PBEsol gives Pt2LuSi2 (P4/nmm) (partner: Fe(001), face: (0 0 1)) a Wad on Fe(001) (PBEsol) of 3.90 J/m².